gaseous CdCl2⁻ (doublet, anion of: cadmium dichloride) was studied in ωB97X-D3(BJ), where its harmonic wavenumber of normal mode 1 of 3 in order of increasing frequency equals 73 cm^-1, its harmonic wavenumber of normal mode 2 of 3 in order of increasing frequency equals 244 cm^-1 and its harmonic wavenumber of normal mode 3 of 3 in order of increasing frequency equals 254 cm^-1.

Within ωB97X-D3(BJ), gaseous Zr(NH2) (name: amidozirconium) (remark: a ground state's spin is unsure) is found to have a harmonic wavenumber of normal mode 1 of 6 in order of increasing frequency of 383 cm^-1, a harmonic wavenumber of normal mode 2 of 6 in order of increasing frequency of 449 cm^-1, a harmonic wavenumber of normal mode 3 of 6 in order of increasing frequency of 665 cm^-1, a harmonic wavenumber of normal mode 4 of 6 in order of increasing frequency of 1514 cm^-1, a harmonic wavenumber of normal mode 5 of 6 in order of increasing frequency of 3542 cm^-1 and a harmonic wavenumber of normal mode 6 of 6 in order of increasing frequency of 3641 cm^-1.

A C self-interstitial in 4H-SiC (4H polytype, charge -2, C1 symmetry, local vibrational mode: the highest of 2, an asymmetric C-C-Si stretch) was studied in RPBE at r2SCAN's lattice, where its ν_harm equals 1326 cm^-1.

Within rev-vdW-DF2, the band of the Si-Ge stretch of GeH3 bonded to Si (mixed with the motion of the slab's own bonds; one mode per cell) at the reacting site after the step GeH4(g) → GeH3* + H* (at two neighbouring top atoms (bare Si and bare Si)) on otherwise H-covered Si(111) (1.2 nm² cell) (remark: the product may have lower forms; less sure, as it couples to atoms that were held) is found to have a ν̃_harm of 391 cm^-1.

The band of the O-H stretch of weakly hydrogen-bonded OH bonded to Si (one mode per cell) at the reacting site before the step O-H* + RuCp2 → O-Ru(C5H5)* + CpH on hydroxylated α-cristobalite SiO2(101) (single silanols, 4.9 OH/nm²) (cell area 1.6 nm²) was studied in r2SCAN+rVV10 (remark: such values missed their lab check in r2SCAN+rVV10), where its ν̃_harm equals 3697 cm^-1 and its harmonic band position after H → D exchange equals 2693 cm^-1.

Within ωB97X-D3(BJ), gaseous TeHI⁺ (doublet, cation of: hydridoiodotellurium) is found to have a harmonic wavenumber of normal mode 1 of 3 in order of increasing frequency of 267 cm^-1, a harmonic wavenumber of normal mode 2 of 3 in order of increasing frequency of 660 cm^-1 and a harmonic wavenumber of normal mode 3 of 3 in order of increasing frequency of 2184 cm^-1.

Fe on Ga's site next to S on N's site in wurtzite GaN (space group P63mc) (charge +1, C3v symmetry, local vibrational mode: the highest of 2, mainly a stretch of Fe-S, in a phonon gap) was studied in HSE06 at r2SCAN's lattice (remark: its lab check passed, but had no case like this), where its ν_harm equals 398 cm^-1.

Within PBEsol, the band of the twist of NH2 bonded to Al and N (mixed with the rock of NH2 bonded to Al and N; one mode per cell) at the reacting site after the step N2H4(g) → N2H3* + H* (at two bonded surface atoms (bare Al and bare N)) on clean AlN(10-10) (cell area 1.2 nm²) (remark: the product may have lower forms) is found to have a ν̃_harm of 1230 cm^-1.

Within HSE06 at r2SCAN's lattice, Hf on Al's site next to interstitial H in α-Al2O3 (space group R-3c) (charge -2, C1 symmetry, local vibrational mode: the highest of 3, an asymmetric Al-H-Hf stretch) is found to have a ν_harm of 1843 cm^-1.

Within PBEsol at r2SCAN's lattice, Si on Ga's site next to Zn on Ga's site in InGaZnO4 (space group P2/m) (Ga and Zn ordered in rows, charge 0, C1 symmetry, local vibrational mode: the 2nd highest of 4) (remark: its lab check passed, but had no case like this) is found to have a ν_harm of 835 cm^-1.

A gain peak (mostly the antisymmetric deformation of CH3 bonded to C) in the infrared difference spectrum (after less before, reacting groups only, field normal to the surface, 20 cm-1 line width) of the step AsH2C(CH3)3(g) → AsHC(CH3)3* + H* (at two bonded surface atoms (bare Al and bare As)) on clean AlAs(110) (cell area 1.4 nm²) was studied in r2SCAN+rVV10 (remark: the product may have lower forms), where its ν̃_harm equals 1487 cm^-1.

The band of the Mo-C stretch of C bonded to Mo and O (the lower in wavenumber of 2 such; one mode per cell) at the reacting site after the step Mo(CO)6 → Mo(CO)5* + CO on β-Si3N4(0001) with 6.0 NH2 and 6.0 NH per nm² (1.5 nm² cell) was studied in PBEsol (remark: such values missed their lab check in r2SCAN+rVV10; the product may have lower forms), where its ν̃_harm equals 433 cm^-1.

Within PBEsol at r2SCAN's lattice, H in an interstitial position complexed with the O vacancy in monoclinic ZrO2 (space group P21/c, #14) (charge +1, at a 3-fold site of O, C1 symmetry, local vibrational mode: the highest of 2) (remark: the H fills the vacancy) is found to have a ν_harm of 1281 cm^-1.

The band of the antisymmetric Hf-O stretch of O bonded to three Hf (mixed with the antisymmetric Hf-O stretch of O bonded to two Hf; skeletal bend at Hf bonded to seven O; one mode per cell) at the reacting site before the step (O)2HfCl2* + H2O → (O)2HfCl(OH)* + HCl (earlier: HfCl4 binds at O-H and loses Cl as HCl, then the grafted group loses Cl as HCl to another O-H) on hydroxylated (-111) surface of monoclinic HfO2 with 2.3 terminal OH/nm² and 2.3 bridging OH/nm² (cell area 1.3 nm²) was studied in rev-vdW-DF2 (remark: such values missed their lab check in r2SCAN+rVV10; less sure, as it couples to atoms that were held), where its ν̃_harm equals 605 cm^-1.

Within r2SCAN+rVV10, the band of the symmetric As-H stretch of AsH2 bonded to Si (one mode per cell) at the reacting site after the step AsH3(g) → AsH2* + H* (at the two atoms of one dimer (bare Si and bare Si)) on clean Si0.5Ge0.5(001)-2×1 (cell area 2.5 nm²) (remark: the product may have lower forms) is found to have a ν̃_harm of 2122 cm^-1, an anharmonic wavenumber estimated from a Morse potential of 2040 cm^-1 and a harmonic band position after H → D exchange of 1511 cm^-1.

The band of the bend of OH bonded to two Ga (the 2nd highest in wavenumber of 6 such; 4 modes per cell) on hydroxylated β-Ga2O3(010), with 5.8 terminal OH and 5.8 bridging OH per nm² (1.4 nm² cell) was studied in PBEsol (remark: such values missed their lab check in r2SCAN+rVV10), where its intensity-weighted average harmonic wavenumber equals 1216 cm^-1.

Within r2SCAN, the Y vacancy complexed with a Si-for-Y substitution in cubic Y2O3 (space group Ia-3, #206) (charge -2, C1 symmetry, local vibrational mode: the 2nd highest of 4, mainly a stretch of O-Si) (remark: its lab check passed, but had no case like this) is found to have a ν_harm of 775 cm^-1, a wavenumber ν̃ in the harmonic approximation (Si-30 replacing Si-28 on the defect's Si site) of 767 cm^-1 and a harmonic vibrational frequency with ¹⁸O substituted for ¹⁶O at an O site 1.69 Å from the defect Si atom of 758 cm^-1.

H in an interstitial position complexed with C at a substitutional site in diamond-cubic Ge (at the measured lattice, charge -1, C3v symmetry, local vibrational mode: the 4th highest of 4) was studied in r2SCAN, where its ν_harm equals 405 cm^-1, its harmonic frequency with the defect's H replaced by D equals 392 cm^-1 and its vibrational frequency in the harmonic approximation with the defect's C labelled as ¹³C rather than ¹²C equals 391 cm^-1.

The band of the antisymmetric deformation of CH3 bonded to three Ru (the lower in wavenumber of 2 such; one mode per cell) at the reacting site before the step Me* + H* → CH4 (earlier: CH4 dissociates at a bond to H) on bare Ru(0001) (1.0 nm² cell) was studied in rev-vdW-DF2 (remark: such values missed their lab check in r2SCAN+rVV10), where its ν̃_harm equals 1253 cm^-1.

gaseous In(O)H⁺ (doublet, cation of: hydridooxoindium) was studied in ωB97X-D3(BJ), where its harmonic wavenumber of normal mode 1 of 4 in order of increasing frequency equals 449 cm^-1, its harmonic wavenumber of normal mode 2 of 4 in order of increasing frequency equals 464 cm^-1, its harmonic wavenumber of normal mode 3 of 4 in order of increasing frequency equals 677 cm^-1 and its harmonic wavenumber of normal mode 4 of 4 in order of increasing frequency equals 2076 cm^-1.